Simulation summary

- Cu2BeSiTe4 (I-4, no. 82): r2SCAN+rVV10 calculated lowest direct bandgap 1.14 eV
- A15 trivanadium silicide, spin-unpolarized: DFT-r2SCAN formation enthalpy -0.51 eV/atom [experimental value: V3Si (cubic, Pm-3n): formation enthalpy -150.7 kJ/mol]
- RbFeF4 (rubidium iron tetrafluoride) (P4/mmm, no. 123): DFT-r2SCAN maximum on-site magnetic moment 3.94 μ_B, magnetic polarization J 0.00 T, energy by which FM order is favored over the best competing order -155 meV per magnetic atom
- Mg2CoO3 (Immm): r2SCAN+U calculated lowest direct bandgap 3.35 eV
- Cs3ZnH5 (I4/mcm, no. 140): DFT-r2SCAN mean atomic volume 23.1 Å³ per atom
- Ag3SbS3 (silver orthothioantimonite) (P63, no. 173): DFT-HSE06 calculated lowest direct bandgap 2.36 eV
- K4PdSn4 (C2/c): DFT-HSE06 calculated lowest direct bandgap 0.98 eV
- LaLuS3 (Cmcm, no. 63), start: r²SCAN: G₀W₀@r2SCAN minimum direct G0W0 band gap (r2SCAN starting point) 2.42 eV, r2SCAN-based G0W0 direct–fundamental gap difference 0.42 eV
- KLiSi2O5 (Cc, no. 9): DFT-PBEsol formation enthalpy -2.58 eV/atom
- CaZn2As2 (P-3m1, no. 164): HSEsol formation enthalpy -0.79 eV/atom
- Li2TmScO4 (R-3m, no. 166): DFT-r2SCAN (remark: 4f moments left out) total magnetic moment per atom 0.00 μ_B/atom
- Cs2Fe2O3Cl2 (R32, no. 155): DFT-PBE maximum on-site magnetic moment 3.13 μ_B, magnetic polarization J 0.00 T, energy by which FM order is favored over the best competing order -637 meV per magnetic atom